DFT results

When YCF$_{7}$ (P2$_{1}$) is calculated with r2SCAN+rVV10, the calculated least direct gap is 8.21 eV. When magnesium selenide (Fm$\bar{3}$m) is calculated with r2SCAN, the density is 3.03 g/cm³, the energy above competing phases is 147 meV/atom and the cohesive energy is 3.44 eV/atom. When MgSe (phase not stated) is measured, the cohesive energy is 662 kJ/mol (heats of formation). When MgSe (rock salt, Fm-3m) is measured, the density is 4.21 g/cm³.